Simulation summary

Crystal & Symmetry & System & observed & Functional & Remark & Result \\
\hline
rhombohedral ordered In$_{0.75}$Ga$_{0.25}$Se$_{0.5}$S$_{0.5}$ & R3m & neutral indium vacancy (next to 1 Ga and 3 S), 32-atom supercell & - & PBE+D3(BJ) & doubtful & total spin magnetic moment of the cell 0.419 μB; largest on-site spin moment 0.039 μB \\
tetragonal ordered Hf$_{0.5}$Zr$_{0.5}$SiO$_{4}$ & I$\bar{4}$m2 & gallium atom occupying a silicon lattice site (site 1 of 2), 1 out of 6 & - & SCAN & doubtful: the moment doesn't fit the electron count, so bands are partly filled on this k-mesh & total spin magnetic moment of the cell 0.830 μB; largest on-site spin moment 0.087 μB \\
diamond (carbon) & - & (111) slab, 6.2 Å thick hydrogen-passivated film & bulk C (diamond, Fd-3m): smallest direct gap 7.4 eV (298 K) & LDA & - & calculated lowest direct band-gap energy E$_{dir}$ 2.914 eV \\
rhombohedral cadmium tin diarsenide & R$\bar{3}$m & (11$\bar{2}$0) slab, 4.0 Å thin film & bulk CdSnAs2 (chalcopyrite, I-42d): band gap 0.26 eV & optB88-vdW & - & calculated E$_{g}$ 1.3 eV \\
wurtzite cadmium(II) selenide & P6$_{3}$mc & (10$\bar{1}$0) slab, 11.4 Å thin film & - & PBE+D3(BJ) & doubtful: it includes the strain energy of another functional's geometry & surface energy 0.5 J/m² \\
hexagonal AlTi$_{4}$C$_{2}$As & P$\bar{6}$m2 & gallium atom occupying an aluminum lattice site, 1 out of 4 & - & PET-OMAD-S (machine-learned potential) & - & energy of substitution -0.3 eV \\
orthorhombic Pb$_{2}$Si & Imm2 & - & - & GGA-PBE & - & cell parameter a 4.509 Å; length of lattice vector b 13.89 Å; c-axis length 6.694 Å; volumetric mass density 7.010 g/cm3; mean nearest-neighbour (NN) spacing 2.779 Å; closest atom–atom distance 2.722 Å \\
orthorhombic dicalcium lead tetraoxide & Pbam & - & - & SevenNet-0 (machine-learned potential) & - & formation energy -2.2 eV/atom \\
BiSbIBr$_{5}$ & - & 2D sheet & - & MACE-MPA-0 (machine-learned potential) & - & formation energy -0.8 eV/atom \\
tetragonal TlCu$_{2}$Te$_{2}$ & I4/mmm & neutral thallium vacancy, 25-atom supercell, elemental reference states & - & GGA-PBEsol & - & E$_{form}$ 0.5 eV \\
tetragonal Sn$_{3}$CuO$_{4}$ & P4mm & bismuth atom occupying a copper lattice site, 1 out of 4 & - & PET-OMat-S (machine-learned potential) & doubtful: it includes the strain energy of another functional's geometry & energy of substitution -1.4 eV \\
beta-zirconium monosilicide & Cmcm & (010) slab, 14.8 Å thin film & - & GGA-PBEsol & - & surface energy 2.2 J/m² \\